First-principles data

Crystal; Case; Functional; Remark; Result
amorphous In-Zn oxide (In:Zn = 1:1); "O atom (bonded to 3 In and 1 Zn; 3.65 Å from the defect) at interstitial H (charge -1; as a hydroxyl; nearest metals Zn at 2.2 Å, Zn at 2.4 Å, In at 2.6 Å, In at 2.6 Å and In at 2.7 Å)"; HSE06 on r2SCAN geometries; "such values missed their lab check; a learned potential made the glass; metals trap two of the electrons, and in HSE06 such forms are almost never as stable as charge +1; includes a lasting rearrangement of the glass; the sign means little, as η is near 1"; quadrupole coupling C_Q of ¹⁷O -2.52 MHz
amorphous InGaZnO4 (cooled at 270 K/ps); "O atom (bonded to 1 In and 3 Zn; 3.84 Å from the defect) at an O vacancy (charge +2; the missing O was bonded to 1 In, 1 Ga and 1 Zn; nearest metals In at 1.9 Å, Zn at 2.0 Å, Ga at 2.5 Å, Ga at 3.1 Å and Ga at 3.3 Å)"; DFT-r2SCAN; "such values missed their lab check; a learned potential made the glass"; "quadrupole coupling C_Q of ¹⁷O 2.17 MHz; field-gradient asymmetry η 0.58"
a-InGaZnO (In:Ga:Zn = 5:1:3); "O atom (bonded to 2 In and 2 Zn; 3.25 Å from the defect) at interstitial H (charge -1; as H on metal; nearest metals In at 1.9 Å, In at 2.1 Å, Ga at 2.2 Å, Zn at 3.0 Å and Zn at 3.1 Å)"; DFT-r2SCAN; "such values missed their lab check; a learned potential made the glass; usually not the lowest form at this charge"; "quadrupole coupling C_Q of ¹⁷O -3.84 MHz; field-gradient asymmetry η 0.60"
amorphous In-Ga-Zn oxide (In:Ga:Zn = 3:1:2); O atom (bonded to 2 In and 1 Zn at 1.92 to 2.11 Å), defect-free, quenched sample 5; LAK on r2SCAN geometries; "such values missed their lab check; a learned potential made the glass"; quadrupole coupling C_Q of ¹⁷O 5.15 MHz
amorphous In-Ga-Zn oxide (In:Ga:Zn = 1:1:2); "O atom (bonded to 1 In, 1 Ga and 1 Zn; 2.36 Å from the defect) at an O vacancy holding two H (charge 0; as two H on metals; the missing O was bonded to 1 In, 1 Ga and 2 Zn; nearest metals In at 1.9 Å, Zn at 2.4 Å, Zn at 2.4 Å, Ga at 2.7 Å and Zn at 3.4 Å)"; LAK on r2SCAN geometries; "such values missed their lab check; a learned potential made the glass; includes a lasting rearrangement of the glass"; quadrupole coupling C_Q of ¹⁷O 5.07 MHz
amorphous ternary oxide containing indium and gallium in a mole ratio of 1 to 1; "O atom (neighbours Ga at 1.86 Å (which has 5 O), Ga at 1.88 Å (6 O), In at 2.07 Å (4 O); 3.52 Å from the defect) at an O vacancy (charge 0; the missing O was bonded to 1 In and 3 Ga; nearest metals In at 1.5 Å, Ga at 1.6 Å, Ga at 2.7 Å, Ga at 2.7 Å and Ga at 3.1 Å)"; LAK on r2SCAN geometries; "such values missed their lab check; a learned potential made the glass; includes a lasting rearrangement of the glass"; "quadrupole coupling C_Q of ¹⁷O 3.94 MHz; field-gradient asymmetry η 0.38"
amorphous In-Ga-Zn oxide (In:Ga:Zn = 4:2:3); O atom (bonded to 2 In, 1 Ga and 1 Zn at 1.84 to 2.23 Å), defect-free, quenched sample 6; LAK on r2SCAN geometries; "such values missed their lab check; a learned potential made the glass"; quadrupole coupling C_Q of ¹⁷O -3.15 MHz
amorphous ternary oxide containing indium and gallium in a mole ratio of 3 to 1; "O atom (bonded to 3 In; to 4 In without the defect; 3.06 Å from the defect) at an O vacancy holding one H (charge -1; as H on metal; the missing O was bonded to 2 In and 1 Ga; nearest metals In at 2.0 Å, In at 2.0 Å, In at 3.4 Å, In at 3.4 Å and In at 3.5 Å)"; LAK on r2SCAN geometries; "such values missed their lab check; a learned potential made the glass; metals trap two of the electrons, and in HSE06 such forms are almost never as stable as charge +1"; quadrupole coupling C_Q of ¹⁷O 4.09 MHz
a-InGaZnO (In:Ga:Zn = 2:1:1); "O atom (bonded to 2 In and 2 Zn; 3.62 Å from the defect) at an O vacancy holding one H (charge -1; as H on metal; the missing O was bonded to 2 In and 2 Zn; nearest metals Zn at 1.5 Å, In at 2.1 Å, In at 2.2 Å, Zn at 2.4 Å and In at 3.4 Å)"; HSE06 on r2SCAN geometries; "such values missed their lab check; a learned potential made the glass; it may ionize in a larger cell; metals trap two of the electrons, and in HSE06 such forms are almost never as stable as charge +1"; quadrupole coupling C_Q of ¹⁷O 3.08 MHz
a-InGaZnO (In:Ga:Zn = 2:1:3); "O atom (bonded to 1 In, 1 Ga and 1 Zn; 3.24 Å from the defect) at an O vacancy holding one H (charge +1; as H on metal; the missing O was bonded to 2 In, 1 Ga and 1 Zn; nearest metals In at 2.1 Å, In at 2.3 Å, Ga at 2.3 Å, Zn at 3.0 Å and Zn at 3.4 Å)"; HSE06 on r2SCAN geometries; "such values missed their lab check; a learned potential made the glass"; quadrupole coupling C_Q of ¹⁷O 4.73 MHz
a-InGaZnO (In:Ga:Zn = 1:2:1); "O atom (bonded to 1 In, 1 Ga and 2 Zn; 3.40 Å from the defect) at an O vacancy holding one H (charge +1; as H on metal; the missing O was bonded to 1 In, 2 Ga and 1 Zn; nearest metals Zn at 1.9 Å, In at 2.0 Å, Ga at 2.4 Å, Ga at 2.9 Å and Ga at 3.2 Å)"; DFT-r2SCAN; "such values missed their lab check; a learned potential made the glass; includes a lasting rearrangement of the glass"; "quadrupole coupling C_Q of ¹⁷O 3.34 MHz; field-gradient asymmetry η 0.07"
amorphous Ga₂O₃ (a-Ga₂O₃); "O atom (bonded to 3 Ga; 3.69 Å from the defect) at interstitial H (charge +1; as a hydroxyl; nearest metals Ga at 2.4 Å, Ga at 2.4 Å, Ga at 2.7 Å, Ga at 2.7 Å and Ga at 2.7 Å)"; HSE06 on r2SCAN geometries; "such values missed their lab check; a learned potential made the glass"; quadrupole coupling C_Q of ¹⁷O 6.04 MHz
a-InGaZnO (In:Ga:Zn = 1:1:4); "O atom (bonded to 1 In and 2 Zn; 3.82 Å from the defect) at interstitial H (charge -1; as H on metal; nearest metals Zn at 1.7 Å, In at 2.0 Å, Zn at 2.4 Å, Zn at 3.1 Å and Ga at 3.3 Å)"; LAK on r2SCAN geometries; "such values missed their lab check; a learned potential made the glass; usually not the lowest form at this charge"; quadrupole coupling C_Q of ¹⁷O 4.03 MHz
a-InGaZnO (In:Ga:Zn = 10:1:1); "O atom (bonded to 4 In; 3.01 Å from the defect) at an O vacancy (charge +2; the missing O was bonded to 3 In; nearest metals In at 1.7 Å, In at 2.3 Å, In at 2.4 Å, In at 3.1 Å and In at 3.3 Å)"; DFT-r2SCAN; "such values missed their lab check; a learned potential made the glass; includes a lasting rearrangement of the glass; the sign means little, as η is near 1"; "quadrupole coupling C_Q of ¹⁷O 2.63 MHz; field-gradient asymmetry η 0.91"
amorphous ternary oxide containing indium and zinc in a mole ratio of 1 to 3; O atom (bonded to 4 Zn at 1.98 to 2.09 Å), quenched, defect-free, sample ID 1; r2SCAN with semicore states; "such values missed their lab check; a learned potential made the glass; the sign means little, as η is near 1"; quadrupole coupling C_Q of ¹⁷O -1.64 MHz
amorphous In₂O₃ (a-In₂O₃); "O atom (bonded to 4 In; 3.96 Å from the defect) at an O vacancy (charge 0; the missing O was bonded to 4 In; nearest metals In at 2.0 Å, In at 2.0 Å, In at 2.4 Å, In at 2.7 Å and In at 4.0 Å)"; HSE06 on r2SCAN geometries; "such values missed their lab check; a learned potential made the glass; it may ionize in a larger cell"; quadrupole coupling C_Q of ¹⁷O -2.55 MHz
amorphous ternary oxide containing gallium and zinc in a mole ratio of 2 to 1; "O atom (bonded to 2 Ga and 1 Zn; 3.76 Å from the defect) at interstitial H (charge -1; as a hydroxyl; nearest metals Ga at 2.4 Å, Zn at 2.4 Å, Ga at 2.7 Å, Ga at 2.9 Å and Ga at 2.9 Å)"; DFT-r2SCAN; "such values missed their lab check; a learned potential made the glass; metals trap two of the electrons, and in HSE06 such forms are almost never as stable as charge +1; includes a lasting rearrangement of the glass"; "quadrupole coupling C_Q of ¹⁷O 5.31 MHz; field-gradient asymmetry η 0.33"
a-InGaZnO (In:Ga:Zn = 4:1:1); "O atom (bonded to 2 In and 1 Zn; to 3 In and 1 Zn without the defect; 3.34 Å from the defect) at an O vacancy (charge 0; the missing O was bonded to 3 In and 1 Zn; nearest metals In at 1.9 Å, In at 2.0 Å, In at 2.4 Å, Zn at 2.7 Å and Ga at 3.6 Å)"; HSE06 on r2SCAN geometries; "such values missed their lab check; a learned potential made the glass; it may ionize in a larger cell"; quadrupole coupling C_Q of ¹⁷O 6.04 MHz